1. ScHfMo2Ga2 in Amm2, no. 38, ε_[010] = -1.5%, uniaxial: DFT-PBE (remark: doubtful: the average over energy may be far from the value at the Fermi level itself, and can even change the other way) electronic density of states near the Fermi level (within about 0.4 eV) 0.707 states/eV per atom
2. TaNbCN in Cm, no. 8, ordered, space group Cm, 75% unlike pairs: DFT-PBE electronic density of states near the Fermi level (within about 0.4 eV) 0.503 states/eV per atom
3. PdNiSi2 in P21/m, no. 11, -1.5% (001) biaxial strain: DFT-PBEsol electronic density of states near the Fermi level (within about 0.4 eV) 0.281 states/eV per atom, strain energy per atom 6.498 meV atom⁻¹, average in-plane stress (tensile positive) -5.144 GPa
4. Fe3Co2Cu7 in P-4m2, no. 115, pressurized to 16 GPa: DFT-PBE electronic density of states near the Fermi level (within about 0.4 eV) 0.854 states/eV per atom, electron spin polarization in an energy window around E_F -60.22 %, highest spin magnetic moment among all atomic sites 2.536 Bohr magnetons
5. NbSn4S8Se2 in P3m1, no. 156: optB88-vdW electronic density of states near the Fermi level (within about 0.4 eV) 0.197 states/eV per atom
6. ordered GeS1.25Se0.75 in P3m1, no. 156, [1-100], [0001] shear strain component = +3.6%: DFT (LDA) electronic density of states near the Fermi level (within about 0.4 eV) 0.205 states/eV per atom
7. LaIr3 in R-3m, no. 166, uniaxially strained by +3% along [1-100], zero transverse strain: DFT-r2SCAN (remark: doubtful: the cells may differ in a second way, such as a distortion that only some of them made, so their differences needn't come from the stated change) electronic density of states near the Fermi level (within about 0.4 eV) 0.827 states/eV per atom, strain energy per atom 13.51 meV atom⁻¹, uniaxial normal stress (compression negative) 7.826 GPa
8. orthorhombic FeSe in Cmme, no. 67: rVV10 electronic density of states near the Fermi level (within about 0.4 eV) 0.660 states/eV per atom, highest spin magnetic moment among all atomic sites 1.848 Bohr magnetons
9. IrNi5Cu2Al8 in Cmmm, no. 65, ε_[100] = +2.4%, uniaxial: DFT-PBEsol electronic density of states near the Fermi level (within about 0.4 eV) 0.363 states/eV per atom, strain energy per atom 1.016 meV atom⁻¹, uniaxial normal stress (compression negative) 1.253 GPa
10. HfTa3Si4 in Pm: DFT-PBEsol electronic density of states near the Fermi level (within about 0.4 eV) 0.474 states/eV per atom
11. ReMoO6 in P6/mmm, no. 191, +3% biaxial (10-10) strain at constant perpendicular cell length: DFT-PBE (remark: doubtful) electronic density of states near the Fermi level (within about 0.4 eV) 0.241 states/eV per atom
12. MgRuSn4 in I4/mcm, no. 140: DFT-PBE (remark: doubtful) electronic density of states near the Fermi level (within about 0.4 eV) 0.262 states/eV per atom
13. Rh2Co3Cu3Al8 in Pmm2, no. 25, [100], [010] shear strain component = +1.12%: DFT-PBEsol electronic density of states near the Fermi level (within about 0.4 eV) 0.351 states/eV per atom, electron spin polarization in an energy window around E_F 3.59 %, highest spin magnetic moment among all atomic sites 0.385 Bohr magnetons, strain energy per atom 0.576 meV atom⁻¹, shearing stress (τ) 1.343 GPa
14. Zr2WVO8 in Cmmm, no. 65, -1.5% biaxial (001) strain at constant perpendicular cell length: DFT-PBEsol electronic density of states near the Fermi level (within about 0.4 eV) 0.459 states/eV per atom, electron spin polarization in an energy window around E_F 73.90 %, highest spin magnetic moment among all atomic sites 1.573 Bohr magnetons, strain energy per atom 6.808 meV atom⁻¹, average in-plane stress (tensile positive) -6.087 GPa
15. 312 MAX phase Ti3C2Ge: r²SCAN+D3(BJ) electronic density of states near the Fermi level (within about 0.4 eV) 0.298 states/eV per atom
16. HfZrNbN3 in P3m1, no. 156, +3.6% biaxial (10-10) strain at constant perpendicular cell length: DFT-PBE electronic density of states near the Fermi level (within about 0.4 eV) 0.420 states/eV per atom, strain energy per atom 53.01 meV atom⁻¹, average in-plane stress (tensile positive) 18.73 GPa
17. Mn5Si3 in P63/mcm, no. 193, uniaxially strained by +2% along [11-20], zero transverse strain: RPBE electronic density of states near the Fermi level (within about 0.4 eV) 1.179 states/eV per atom
18. gamma-Cu5Zn8, +0.5% (001) biaxial strain: DFT-PBE (remark: doubtful) electronic density of states near the Fermi level (within about 0.4 eV) 0.206 states/eV per atom
19. ordered Hf0.25Ti0.75Se2 in Cmmm, no. 65: DFT-PBEsol (remark: doubtful) electronic density of states near the Fermi level (within about 0.4 eV) 0.664 states/eV per atom, electron spin polarization in an energy window around E_F 42.28 %
20. Hf3Nb4C3N4 in Cm: DFT-PBEsol electronic density of states near the Fermi level (within about 0.4 eV) 0.335 states/eV per atom
21. orthorhombic Ni2Si: DFT-PBE electronic density of states near the Fermi level (within about 0.4 eV) 0.420 states/eV per atom
22. TiMoP in Pmn21, no. 31: WC electronic density of states near the Fermi level (within about 0.4 eV) 0.577 states/eV per atom
23. Cd3Zn3S5Se in Pmm2: RPBE (remark: doubtful) electronic density of states near the Fermi level (within about 0.4 eV) 0.076 states/eV per atom
24. ordered WTaS1.5Se2.5 in P3m1, no. 156: optB88-vdW electronic density of states near the Fermi level (within about 0.4 eV) 0.365 states/eV per atom